DFT results

Al2Ga2N3P (space group P3m1, #156), neutral P on the N site (P_N) (site 2 of 3), 32 atoms per supercell, pure elements as reference by MACE-MPA-0 (machine-learned potential) => defect formation energy 2.55 eV
ZrVF6 (space group I4/mmm), neutral F interstitial, 32-atom cell, from the pure elements by PBEsol => defect formation energy -2.81 eV
alpha-germanium(II) telluride (space group R3m, #160), neutral Te on the Ge site (Te_Ge), supercell of 32 atoms, under germanium-rich conditions by PET-OMat-S (machine-learned potential) => defect formation energy 0.99 eV
Ti3NbC2Si2 (space group Pmm2, #25), neutral vacant Ti site (Va_Ti) (site 1 of 3), 32 atoms per supercell, pure elements as reference by PBEsol => defect formation energy 3.59 eV
Al4TaTi (space group Amm2, #38), neutral vacant Al site (Va_Al) (site 2 of 4), 36 atoms per supercell, pure elements as reference by rSCAN (remark: doubtful: it includes the strain energy of another functional's geometry) => defect formation energy 1.75 eV
ZnMgO2 (space group P-4m2, #115), neutral vacant Mg site (Va_Mg), 64 atoms per supercell, pure elements as reference by SevenNet-0 (machine-learned potential) => defect formation energy 7.34 eV
CuIrMo6 (space group P4/mmm, #123), neutral Ir on the Mo site (Ir_Mo) (next to 4 Cu and 8 Mo), 32 atoms per supercell, pure elements as reference by r2SCAN (remark: doubtful: it includes the strain energy of another functional's geometry) => defect formation energy -0.79 eV
zirconium titanate (space group Pmc21, #26), neutral vacant O site (Va_O) (next to 2 Ti and 1 Zr), 24 atoms per supercell, pure elements as reference by PBEsol => defect formation energy 5.56 eV
TiZrS4 (space group P-3m1, #164), neutral vacant Ti site (Va_Ti), 24 atoms per supercell, pure elements as reference by PET-OMat-S+D3(BJ) (machine-learned potential) => defect formation energy 7.63 eV
Ge2SiC3 (space group Cm, #8), neutral Si on the C site (Si_C) (site 3 of 3), 36 atoms per supercell, pure elements as reference by LDA (remark: doubtful: it includes the strain energy of another functional's geometry) => defect formation energy 0.32 eV
Nb2Ta3C5 (space group C2/m, #12), neutral vacant Nb site (Va_Nb), 30 atoms per supercell, pure elements as reference by MACE-MPA-0 (machine-learned potential) => defect formation energy 3.89 eV
SnGe5N8 (space group Pm, #6), neutral vacant Ge site (Va_Ge) (site 4 of 5), 28 atoms per supercell, pure elements as reference by PET-OMat-S (machine-learned potential) => defect formation energy 8.67 eV
PtSeTe (space group P3m1, #156), neutral Se on the Te site (Se_Te), 27 atoms per supercell, pure elements as reference by PET-OMAD-S (machine-learned potential) => defect formation energy 0.01 eV
BiLaNaI (space group P4/mmm, #123), neutral vacant Bi site (Va_Bi), 32 atoms per supercell, pure elements as reference by MACE-MPA-0+D3(BJ) (machine-learned potential) => defect formation energy 2.64 eV
Hg2AsI (space group R3m), neutral I vacancy, 28-atom cell, from the pure elements by r2SCAN => defect formation energy 2.48 eV
SnGe2 (space group P3m1, #156), neutral interstitial H atom (H_i), supercell of 24 atoms, under germanium-rich conditions by SevenNet-0 (machine-learned potential) => defect formation energy 0.60 eV
TaSi2C3 (space group P3m1, #156), neutral vacant Si site (Va_Si) (site 2 of 4), 48 atoms per supercell, pure elements as reference by PBEsol => defect formation energy 6.38 eV
Ti3W3Sb2 (space group R32), neutral W vacancy, 32-atom cell, from the pure elements by PBEsol => defect formation energy 1.58 eV
MoTiS3Se (space group P3m1, #156), neutral interstitial H atom (H_i), 24 atoms per supercell, pure elements as reference by r2SCAN+D3(BJ) => defect formation energy 0.18 eV
omega-tungsten diboride, neutral vacant B site (Va_B) (site 1 of 3), supercell of 48 atoms, under boron-rich conditions by PET-MAD-S 1.6 (machine-learned potential) => defect formation energy 2.58 eV
sodium tetrathiotantalate (space group P-43m, #215), neutral vacant S site (Va_S), 32 atoms per supercell, pure elements as reference by r2SCAN => defect formation energy 4.07 eV
HfSSe (space group P-6m2, #187), neutral vacant Hf site (Va_Hf) (next to 6 Se), 24 atoms per supercell, pure elements as reference by SCAN (remark: doubtful: it includes the strain energy of another functional's geometry) => defect formation energy 5.17 eV
LiSb (space group P4/mmm), neutral Sb vacancy, 32-atom cell, Li-rich by PBEsol (remark: doubtful) => defect formation energy -0.34 eV
Sn3Si5 (space group Cmm2), neutral Si vacancy (site 3 of 3), 32-atom cell, Si-rich by r2SCAN => defect formation energy 1.79 eV